Calculated properties

r²SCAN+rVV10 run on (2×1)-reconstructed Ge(100) surface with one Ge–SH and one Ge–H per dimer, all Ge–SH on the same side of the row, surface S atom (bonded to Ge, and to Si of the adsorbate; 0.1 Å above the adsorbate-free surface's top heavy atom) beside the adsorbed product of the step S-H* + SiH3(NiPr2) → S-SiH3* + HNiPr2, adsorbed at a surface density of 0.78 × 10¹⁴ per cm² (remark: the product may have lower forms) finished: S–Ge bond length = 2.26 Å, S–Si bond length to the adsorbate = 2.13 Å